Compound; Symmetry; Case; Method; Calculated band gap [eV]
MnNi4Ge; No. 12; (100) surface, 15.0 Å thick film; r2SCAN+rVV10; 0.00